aqueous oxidation of the Si-Si bond of Si(SiH3)(CH3)(OH)-SiH3 (a cluster model of silicon with carbon) by H2O2, 3 additional explicit water molecules, 1 M etchant, stepwise oxidation
functional: PBE0-D3(BJ)/SMD//B3LYP-D4
remark: this method missed its lab check; the change with temperature is unreliable
log10 of the Eyring rate per bond in s⁻¹ (80 °C, 1 mol/L of etchant): -4.6

the aqueous cleavage of the Si-O bond of SiF3-OSi(OSiH3)3 (a cluster model of SiO2) by HF2⁻, 3 further explicit waters, etchant at 1 mol/L, associative path
functional: r²SCAN-D4/SMD//B3LYP-D4
remark: this method missed its lab check; the change with temperature is unreliable; rough, as its top isn't a saddle
log10 of the Eyring rate per bond in s⁻¹ (80 °C, 1 mol/L of etchant): 8.3

the aqueous cleavage of the B-O bond of B(OH)2-OSi(OH)3 (a cluster model of borosilicate glass) by acetic acid, 3 further explicit waters, etchant at 1 mol/L, associative path
functional: LC-ωPBE-D3(BJ)/SMD//B3LYP-D4
remark: this method missed its lab check; the change with temperature is unreliable
log10 of the Eyring rate per bond in s⁻¹ (80 °C, 1 mol/L of etchant): 1.6

F⁻-mediated splitting of Si(NH$_{2}$)$_{3}$-N(CH$_{3}$)SiH$_{3}$ (SiCN model cluster) at its Si–N bond under aqueous conditions, 1 M etchant, 3 more waters treated explicitly, associative channel
functional: LC-ωPBE-D3(BJ)/SMD//B3LYP-D4
remark: this method missed its lab check; the change with temperature is unreliable; ωB97M-V's Si-N barriers are far below those from measured etch rates
log10 of the Eyring rate per bond in s⁻¹ (80 °C, 1 mol/L of etchant): -1.3

wet-etch step in which HF in water breaks the Si-Sn bond of the SiGeSn cluster model SiF$_{3}$-SnH$_{3}$, 1 M etchant, 3 more waters treated explicitly, associative channel
functional: r²SCAN-D4/SMD//B3LYP-D4
remark: this method missed its lab check; the change with temperature is unreliable
log10 of the Eyring rate per bond in s⁻¹ (80 °C, 1 mol/L of etchant): 4.9

SiH(GeH$_{3}$)$_{2}$-H + CH3CO3H reaction in water (Si-H bond oxidation, SiGe cluster model), concerted oxidation with 3 additional explicit waters, etchant concentration 1 mol L⁻¹
functional: ωB97M-V/C-PCM//B3LYP-D4
remark: this method missed its lab check; the change with temperature is unreliable; B3LYP-D4 and ωB97M-V disagree, so the saddle may be misplaced; probably too high, as this functional overestimates saddles with a long O-O bond
log10 of the Eyring rate per bond in s⁻¹ (80 °C, 1 mol/L of etchant): -12.0

the aqueous cleavage of the Si-F bond of Si(OH)F2-F by OH⁻, 3 further explicit waters, etchant at 1 mol/L, associative path
functional: DLPNO-CCSD(T)/CBS//B3LYP-D4 plus ωB97M-V/SMD solvation
remark: this method missed its lab check; the change with temperature is unreliable
log10 of the Eyring rate per bond in s⁻¹ (80 °C, 1 mol/L of etchant): 3.8

the aqueous cleavage of the Si-Si bond of Si(OH)-Si at a corner of a ten-atom cage cut from silicon and capped with H, as on a (111) face (a cluster model of silicon) by HF, 3 further explicit waters, etchant at 1 mol/L, associative path
functional: r²SCAN-D4/SMD//B3LYP-D4
remark: this method missed its lab check; the change with temperature is unreliable; rough, as its top isn't a saddle
log10 of the Eyring rate per bond in s⁻¹ (80 °C, 1 mol/L of etchant): -1.4

the aqueous cleavage of the Si-Si bond of Si(AsH2)(SiH3)(OH)-SiH3 (a cluster model of silicon with arsenic) by water, 3 further explicit waters, in pure water, direct path with no adduct
functional: LC-ωPBE-D3(BJ)/SMD//B3LYP-D4
remark: this method missed its lab check; the change with temperature is unreliable
log10 of the Eyring rate per bond in s⁻¹ (80 °C, in pure water): -6.7
log10 of the Eyring rate per bond in s⁻¹ (160 °C, in pure water): -4.7

the aqueous cleavage of the Ga-Sb bond of Ga(OH)2(H2O)-SbH2 (a cluster model of GaSb) by H3PO4, 3 further explicit waters, etchant at 1 mol/L, a path on which the metal first binds the new group
functional: r²SCAN-D4/SMD//B3LYP-D4
remark: this method missed its lab check; the change with temperature is unreliable; the metal has fewer neighbors than in many solids, so may react far more easily than its film; the metal may hold too few waters; ωB97M-V's barriers on metals are below measured ones
log10 of the Eyring rate per bond in s⁻¹ (80 °C, 1 mol/L of etchant): 1.1
log10 of the Eyring rate per bond in s⁻¹ (160 °C, 1 mol/L of etchant): 3.2

cleavage of the Si–N bond by aqueous HF$_{2}$⁻ in the Si(CH$_{3}$)(NH$_{2}$)$_{2}$-NHSiH$_{3}$ cluster model of SiCN, 1 M etchant, 3 more waters treated explicitly, associative channel
functional: PBE0-D3(BJ)/SMD//B3LYP-D4
remark: this method missed its lab check; the change with temperature is unreliable; probably overstates the barrier, as another protonated group would leave first; ωB97M-V's Si-N barriers are far below those from measured etch rates
log10 of the Eyring rate per bond in s⁻¹ (80 °C, 1 mol/L of etchant): 2.3

wet-etch step in which H$_{3}$PO$_{4}$ in water breaks the Ge-Te bond of the GeTe cluster model GeH$_{2}$(OH)-TeGeH$_{3}$, 3 extra explicit H2O, [etchant] = 1 M, direct route, no adduct
functional: PBE0-D3(BJ)/SMD//B3LYP-D4
remark: this method missed its lab check; the change with temperature is unreliable; the vibrations don't confirm a saddle
log10 of the Eyring rate per bond in s⁻¹ (80 °C, 1 mol/L of etchant): 0.5
log10 of the Eyring rate per bond in s⁻¹ (160 °C, 1 mol/L of etchant): 0.7

Si–H bond oxidation in SiHF$_{2}$-H by aqueous H$_{2}$O$_{2}$, 3 additional explicit water molecules, 1 M etchant, stepwise oxidation
functional: PBE0-D3(BJ)/SMD//B3LYP-D4
remark: this method missed its lab check; the change with temperature is unreliable
log10 of the Eyring rate per bond in s⁻¹ (80 °C, 1 mol/L of etchant): 1.3

Zn–O bond scission in Zn(OH)(H$_{2}$O)$_{2}$–OZn(OH)(H$_{2}$O)$_{2}$ by the H$_{2}$PO$_{4}$⁻ ion in water (cluster model of In-, Ga-, Zn- or Sn-based oxides like IGZO or ITO), 3 additional explicit water molecules, 1 M etchant, pathway in which the metal first binds the incoming group
functional: ωB97M-V/C-PCM//B3LYP-D4
remark: this method missed its lab check; the change with temperature is unreliable; the metal has fewer neighbors than in many solids, so may react far more easily than its film; the metal may hold too few waters; ωB97M-V's barriers on metals are below measured ones; forms with a further bridge, which can be much lower, were left out
log10 of the Eyring rate per bond in s⁻¹ (80 °C, 1 mol/L of etchant): 7.2
log10 of the Eyring rate per bond in s⁻¹ (160 °C, 1 mol/L of etchant): 8.4

the aqueous oxidation of the Ge-H bond of Ge(SiH3)2(OH)-H (a cluster model of SiGe) by peracetic acid, 3 further explicit waters, etchant at 1 mol/L, one-step oxidation
functional: PBE0-D3(BJ)/SMD//B3LYP-D4
remark: this method missed its lab check; the change with temperature is unreliable; B3LYP-D4 and ωB97M-V disagree, so the saddle may be misplaced; ωB97M-V's barriers for Ge and SiGe are far above those from measured etch rates
log10 of the Eyring rate per bond in s⁻¹ (80 °C, 1 mol/L of etchant): -2.6

hydrolysis of the Si–O bond of Si(CH$_{3}$)$_{3}$-OSiH$_{3}$ (a low-k organosilicate cluster model) in aqueous solution, microsolvated by 3 additional waters, in pure water, direct adduct-free channel
functional: DLPNO-CCSD(T)/CBS//B3LYP-D4 plus ωB97M-V/SMD solvation
remark: this method missed its lab check; the change with temperature is unreliable
log10 of the Eyring rate per bond in s⁻¹ (80 °C, in pure water): -12.6
log10 of the Eyring rate per bond in s⁻¹ (160 °C, in pure water): -9.4

aqueous cleavage of the Si-N bond of Si(NH2)2-NH in the ring Si(NH2)2NH(SiH2NH) (a cluster model of silicon nitride) by water, 3 additional explicit water molecules, pure water, associative mechanism
functional: r²SCAN-D4/SMD//B3LYP-D4
remark: this method missed its lab check; the change with temperature is unreliable; ωB97M-V's Si-N barriers are far below those from measured etch rates
log10 of the Eyring rate per bond in s⁻¹ (80 °C, in pure water): 2.5
log10 of the Eyring rate per bond in s⁻¹ (160 °C, in pure water): 2.9

the aqueous cleavage of the In-N bond of In(OH)F(H2O)-NHIn(OH)2(H2O) (a cluster model of InN) by water, 3 further explicit waters, in pure water, hydrolysis
functional: ωB97M-V/C-PCM//B3LYP-D4
remark: this method missed its lab check; the change with temperature is unreliable; the metal has fewer neighbors than in many solids, so may react far more easily than its film; the metal may hold too few waters; ωB97M-V's barriers on metals are below measured ones; forms with a further bridge, which can be much lower, were left out
log10 of the Eyring rate per bond in s⁻¹ (80 °C, in pure water): 2.3
log10 of the Eyring rate per bond in s⁻¹ (160 °C, in pure water): 4.2

aqueous cleavage of the In-O bond of In(OH)2(H2O)-OGa(OH)2(H2O) (a cluster model of an oxide of In, Ga, Zn or Sn, such as IGZO or ITO) by oxalic acid, 3 additional explicit water molecules, 1 M etchant, pathway in which the metal first binds the incoming group
functional: LC-ωPBE-D3(BJ)/SMD//B3LYP-D4
remark: this method missed its lab check; the change with temperature is unreliable; the metal has fewer neighbors than in many solids, so may react far more easily than its film; the metal may hold too few waters; ωB97M-V's barriers on metals are below measured ones; forms with a further bridge, which can be much lower, were left out
log10 of the Eyring rate per bond in s⁻¹ (80 °C, 1 mol/L of etchant): 2.2

aqueous-phase HOCl oxidation of the Ge-H bond in the GeH(GeH$_{3}$)$_{2}$-H cluster model of Ge, concerted oxidation with 3 additional explicit waters, etchant concentration 1 mol L⁻¹
functional: r²SCAN-D4/SMD//B3LYP-D4
remark: this method missed its lab check; the change with temperature is unreliable; B3LYP-D4 and ωB97M-V disagree, so the saddle may be misplaced; ωB97M-V's barriers for Ge and SiGe are far above those from measured etch rates
log10 of the Eyring rate per bond in s⁻¹ (80 °C, 1 mol/L of etchant): 1.8

Mo–O bond scission in aqueous MoO$_{2}$(OH)-OMoO$_{2}$OH, a molecular model of MoO$_{3}$, by H2O with the aid of NH$_{3}$, hydrolysis in 1 M etchant with 3 extra explicit solvent waters
functional: ωB97M-V/C-PCM//B3LYP-D4
remark: this method missed its lab check; the change with temperature is unreliable; the metal has fewer neighbors than in many solids, so may react far more easily than its film; the metal may hold too few waters; ωB97M-V's barriers on metals are below measured ones; forms with a further bridge, which can be much lower, were left out
log10 of the Eyring rate per bond in s⁻¹ (80 °C, 1 mol/L of etchant): 8.6

the aqueous cleavage of the In-N bond of In(OH)2(H2O)-NHIn(OH)2(H2O) (a cluster model of InN) by acid hydrolysis with H3O⁺, 3 further explicit waters, etchant at 1 mol/L, hydrolysis
functional: ωB97M-V/C-PCM//B3LYP-D4
remark: this method missed its lab check; the change with temperature is unreliable; the metal has fewer neighbors than in many solids, so may react far more easily than its film; the metal may hold too few waters; ωB97M-V's barriers on metals are below measured ones; forms with a further bridge, which can be much lower, were left out
log10 of the Eyring rate per bond in s⁻¹ (80 °C, 1 mol/L of etchant): 0.2
log10 of the Eyring rate per bond in s⁻¹ (160 °C, 1 mol/L of etchant): 2.4

Si-N bond breaking by H2O (aqueous, Si3N4 cluster model Si(NH$_{2}$)F$_{2}$-N(SiH$_{3}$)$_{2}$), 3 additional explicit water molecules, pure water, associative mechanism
functional: PBE0-D3(BJ)/SMD//B3LYP-D4
remark: this method missed its lab check; the change with temperature is unreliable; probably overstates the barrier, as another protonated group would leave first; ωB97M-V's Si-N barriers are far below those from measured etch rates
log10 of the Eyring rate per bond in s⁻¹ (80 °C, in pure water): 5.5
log10 of the Eyring rate per bond in s⁻¹ (160 °C, in pure water): 5.9

the aqueous cleavage of the Ti-N bond of Ti(OOH)(OH)2-NHTi(OH)3 (a cluster model of titanium nitride in peroxide) by HCl, 3 further explicit waters, etchant at 1 mol/L, its parts already together, a path on which the metal first binds the new group
functional: ωB97M-V/C-PCM//B3LYP-D4
remark: this method missed its lab check; the change with temperature is unreliable; the metal has fewer neighbors than in many solids, so may react far more easily than its film; the metal may hold too few waters; ωB97M-V's barriers on metals are below measured ones; forms with a further bridge, which can be much lower, were left out
log10 of the Eyring rate per bond in s⁻¹ (80 °C, 1 mol/L of preassociated etchant): 6.4

aqueous-phase reaction of F⁻ with GeH(SiH$_{3}$)(OH)-H (SiGe cluster model) that breaks the Ge-H bond, 1 M etchant, 3 more waters treated explicitly, associative channel
functional: ωB97M-V/C-PCM//B3LYP-D4
remark: this method missed its lab check; the change with temperature is unreliable; rough, as its top isn't a saddle; ωB97M-V's barriers for Ge and SiGe are far above those from measured etch rates
log10 of the Eyring rate per bond in s⁻¹ (80 °C, 1 mol/L of etchant): -9.8

wet-etch step in which HF in water breaks the Zr-O bond of the ZrO$_{2}$ cluster model Zr(OH)$_{2}$F-OZr(OH)$_{3}$, 3 additional explicit water molecules, 1 M etchant, pathway in which the metal first binds the incoming group
functional: r²SCAN-D4/SMD//B3LYP-D4
remark: this method missed its lab check; the change with temperature is unreliable; another path, with a much lower barrier, may be taken instead; the metal has fewer neighbors than in many solids, so may react far more easily than its film; the metal may hold too few waters; ωB97M-V's barriers on metals are below measured ones; forms with a further bridge, which can be much lower, were left out
log10 of the Eyring rate per bond in s⁻¹ (80 °C, 1 mol/L of etchant): 8.1

rupture of the Si–O linkage of Si(OSiH$_{3}$)$_{3}$-OH (a molecular model of SiO$_{2}$) on attack by HF together with CH3COOH in water, explicit solvation by 3 extra waters, 1 molar etchant in preassociated form, associative channel
functional: PBE0-D3(BJ)/SMD//B3LYP-D4
remark: this method missed its lab check; the change with temperature is unreliable
log10 of the Eyring rate per bond in s⁻¹ (80 °C, 1 mol/L of preassociated etchant): 2.5

the aqueous oxidation of the Si-Si bond of Si(OH)F2-SiH3 (a cluster model of silicon) by peracetic acid, 3 further explicit waters, etchant at 1 mol/L, multistep oxidation
functional: PBE0-D3(BJ)/SMD//B3LYP-D4
remark: this method missed its lab check; the change with temperature is unreliable
log10 of the Eyring rate per bond in s⁻¹ (80 °C, 1 mol/L of etchant): 4.7

aqueous cleavage of the Si-O bond of Si(OSi(OH)3)2(OH)-OSi(OH)3 (a cluster model of SiO2) by HF with H3O⁺, explicit solvation by 3 extra waters, 1 molar etchant in preassociated form, associative channel
functional: ωB97M-V/C-PCM//B3LYP-D4
remark: this method missed its lab check; the change with temperature is unreliable
log10 of the Eyring rate per bond in s⁻¹ (80 °C, 1 mol/L of preassociated etchant): 0.6

Si-H scission by H2O (aq., Si(GeH$_{3}$)$_{3}$-H cluster for SiGe), 3 additional explicit water molecules, pure water, associative mechanism
functional: LC-ωPBE-D3(BJ)/SMD//B3LYP-D4
remark: this method missed its lab check; the change with temperature is unreliable
log10 of the Eyring rate per bond in s⁻¹ (80 °C, in pure water): -10.1
log10 of the Eyring rate per bond in s⁻¹ (160 °C, in pure water): -7.5

wet-etch step in which HCl in water breaks the Ga-P bond of the GaP cluster model Ga(OH)$_{2}$(H$_{2}$O)-PH$_{2}$, 3 extra explicit H2O, [preassociated etchant] = 1 M, via initial coordination of the entering group to the metal
functional: DLPNO-CCSD(T)/CBS//B3LYP-D4 plus ωB97M-V/SMD solvation
remark: this method missed its lab check; the change with temperature is unreliable; the metal has fewer neighbors than in many solids, so may react far more easily than its film; the metal may hold too few waters; ωB97M-V's barriers on metals are below measured ones
log10 of the Eyring rate per bond in s⁻¹ (80 °C, 1 mol/L of preassociated etchant): 1.7

H$_{3}$O⁺-mediated Si–O bond hydrolysis in Si(OH)$_{2}$F–OSi(OH)$_{3}$ (SiO$_{2}$ cluster model) in aqueous solution, 1 M etchant, 3 more waters treated explicitly, associative channel
functional: ωB97M-V/C-PCM//B3LYP-D4
remark: this method missed its lab check; the change with temperature is unreliable; probably too high, as the hydronium must stay beside the bond
log10 of the Eyring rate per bond in s⁻¹ (80 °C, 1 mol/L of etchant): -1.8
log10 of the Eyring rate per bond in s⁻¹ (160 °C, 1 mol/L of etchant): -1.4